DFT results

crystal, system, theory, remark, result
wurtzite-structure AlN with 16.7% of its cation sites occupied by La, "(0001) epitaxial film, +3% biaxial strain, alloy modeled by one Al40La8N48 SQS, polarization reversal of 48 formula units along the lowest path found without constraints", HSE06 on r²SCAN+rVV10 geometries, -, calculated band gap (at the transition state) 3.17 eV
tetragonal (P42/nmc) ZrO2 with Y on 12.5% of the cation sites and compensating vacancies on 3.12% of the O sites, "clamped to the polar phase's (111) plane at +2% biaxial strain, in its own lowest orientation, one quasi-random Zr28Y4O62 cell", DFT-PBEsol, "not checked against measurements; the tetragonal cell is distorted, and is tetragonal only on average", calculated band gap (counting any defect levels) 3.84 eV
"Sn-doped t-ZrO2 (P42/nmc) with 3.12% cation substitution and 1.56% of O sites vacant, the vacancies left uncompensated", "fully relaxed, single Zr31SnO63 SQS", DFT-HSE06, not checked against measurements, calculated band gap (counting any defect levels) 3.96 eV
wurtzite GaN with B on 4.17% of the cation sites, "(0001) film at 0% biaxial strain, one quasi-random Ga46B2N48 cell, lowest unconstrained path found for polarization reversal in 48 formula units", HSE06 on r²SCAN+rVV10 geometries, -, calculated band gap (at the transition state) 3.28 eV
wurtzite ZnO with 4.17% Li and 4.17% Ga on the cation sublattice, "fully relaxed, single Zn44Li2Ga2O48 SQS", HSE06 on r²SCAN+rVV10 geometries, this method missed its lab check, calculated band gap (counting any defect levels) 2.54 eV
anatase (TiO2)_8 containing 4 substitutional Si at Ti positions, "P2221, one SQS, σ_ij = 0", HSE06 on r²SCAN+rVV10 geometries, not checked against measurements, calculated band gap 3.43 eV
t-phase Hf0.5Zr0.5O2 (space group P42/nmc) with 6.25 cation% Si, "in-plane lattice fixed to the polar phase's (111) plane at 0% biaxial strain, most stable orientation of this phase, one Hf15Zr15Si2O64 special quasirandom structure", DFT-r2SCAN, "not checked against measurements; the tetragonal cell is distorted, and is tetragonal only on average", calculated band gap (counting any defect levels) 4.56 eV
"180° polarization domain wall on the (010) plane of orthorhombic HfO2 (space group No. 29, Pca2_1)", "+1% biaxial strain ⊥ polar axis, tetragonal motif kept, polar layers shifted half a cell", r²SCAN+rVV10, not checked against measurements, "calculated band gap (of a single domain, on the supercell's k-mesh) 4.97 eV; calculated band gap (with the walls, on the supercell's k-mesh) 4.95 eV; ΔE_VBM relative to a single domain 0.04 eV; change in conduction band minimum from the single-domain value 0.02 eV"
"Sm-doped m-Hf0.5Zr0.5O2 (P21/c), 12.5 cat% Sm, with 3.12% compensating O vacancies", "fully relaxed, single Hf14Zr14Sm4O62 SQS", r²SCAN+rVV10, not checked against measurements; 4f levels left out, calculated band gap (counting any defect levels) 4.10 eV
layered hexagonal (held flat) AlN with Zn on 4.17% of the cation sites and Ta on 2.08% of the cation sites, "stress-free, one quasi-random Al45Zn2TaN48 cell", HSE06 on r²SCAN+rVV10 geometries, this method missed its lab check, calculated band gap (counting any defect levels) 3.34 eV
Ge-doped antipolar orthorhombic Pbca Hf0.5Zr0.5O2 with 6.25% of the cation sites occupied by Ge, "in-plane lattice fixed to the polar phase's (111) plane at +1% biaxial strain, most stable orientation of this phase, one Hf15Zr15Ge2O64 special quasirandom structure", HSE06 on r²SCAN+rVV10 geometries, not checked against measurements, calculated band gap (counting any defect levels) 4.95 eV
zincblende AlN with 33.3% Er cation substitution, "fully relaxed, single Al32Er16N48 SQS", HSE06 on r²SCAN+rVV10 geometries, this method missed its lab check; 4f levels left out, calculated band gap (counting any defect levels) 3.79 eV
"wz-GaN with Sc on 16.7% of all cation sites, ordered into alternate cation layers along c", Ga40Sc8N48 cell at its equilibrium lattice parameters, HSE06 on r²SCAN+rVV10 geometries, this method missed its lab check, calculated band gap (counting any defect levels) 3.51 eV
zincblende Al0.67Sc0.33N with 12.5% La cation substitution, "fully relaxed, single Al26Sc16La6N48 SQS", HSE06 on r²SCAN+rVV10 geometries, this method missed its lab check, calculated band gap (counting any defect levels) 3.25 eV
polar orthorhombic (Pca21) ZrO2 with Ti on 6.25% of the cation sites, "clamped to the polar phase's (001) plane at -1% biaxial strain, in its own lowest orientation, one quasi-random Zr30Ti2O64 cell", r²SCAN+rVV10, not checked against measurements, calculated band gap (counting any defect levels) 3.43 eV
t-phase HfO2 (space group P42/nmc) with 9.38 cation% Ti, "fully relaxed, single Hf29Ti3O64 SQS", DFT-HSE06, "not checked against measurements; the tetragonal cell is distorted, and is tetragonal only on average", calculated band gap (counting any defect levels) 5.19 eV
aluminum-doped tetragonal HfO2 (space group P42/nmc) with Al on 12.5% of its cation sites and compensating vacancies on 3.12% of its O sites, "in-plane lattice fixed to the polar phase's (001) plane at -2% biaxial strain, most stable orientation of this phase, one Hf28Al4O62 special quasirandom structure", HSE06 on r²SCAN+rVV10 geometries, "not checked against measurements; the tetragonal cell is distorted, and is tetragonal only on average", calculated band gap (counting any defect levels) 5.88 eV
wurtzite AlN with 33.3% Mg and 16.7% V on the cation sublattice, "fully relaxed, single Al24Mg16V8N48 SQS", DFT-HSE06, this method missed its lab check, calculated band gap (counting any defect levels) 1.70 eV
2D heterojunction of monolayer HfSe2 and polar α-In2Se3-structured monolayer In2S3, "HfSe2 (1×1) on the four-coordinate face of the polar monolayer (1×1), the latter strained to match and polarized toward the interface", r²SCAN+rVV10, not checked against measurements, calculated band gap 0.54 eV
rutile TiO2 supercell (8 formula units) with 1 Er substituting for Ti and 1 F for O, "minimum-energy configuration among those examined, no residual stress, sp. gr. Cm", DD-PBE0 on r²SCAN+rVV10 geometries, not checked against measurements; 4f levels left out, calculated band gap 3.54 eV
polar orthorhombic (Pca21) Hf0.5Zr0.5O2 with Ba on 6.25% of the cation sites and compensating vacancies on 3.12% of the O sites, "(111) film at -2% biaxial strain, one quasi-random Hf15Zr15Ba2O62 cell", r²SCAN+rVV10, not checked against measurements, calculated band gap (counting any defect levels) 4.29 eV
parallel bilayer of CdI2-type ZnCl2 on H-MoTe2 in AbA CaB stacking, "atomic planes listed from the bottom, A/B/C for anions, layers strained to share one in-plane unit cell", HSE06 on r²SCAN+rVV10 geometries, not checked against measurements, calculated band gap 1.53 eV
anatase-type TiO2–HfO2 superlattice with (001) stacking, "alternating 3 and 1 cation planes, zero stress, space group C2", r²SCAN+rVV10, not checked against measurements; its symmetry isn't settled, calculated band gap 2.54 eV
"calcium and zirconium co-doped zinc blende Al0.75Sc0.25N, 4.17 at.% Ca and 4.17 at.% Zr on the cation sublattice", "fully relaxed, single Al32Sc12Zr2Ca2N48 SQS", HSE06 on r²SCAN+rVV10 geometries, this method missed its lab check, calculated band gap (counting any defect levels) 3.57 eV